Simulation summary

When SrEu2Al2Ge4 [C2/m] is calculated with r²SCAN, the intraband plasma frequency is 0.95 eV, the rms electron group velocity at EF is 2.57 ×10⁵ m/s, the electrical resistivity times electron MFP is 161 ×10⁻¹⁶ Ω m², the lowest free-carrier plasma energy is 0.70 eV, the highest plasma frequency ωp in any direction is 1.25 eV and the ρλ product along the best axis is 105 ×10⁻¹⁶ Ω m².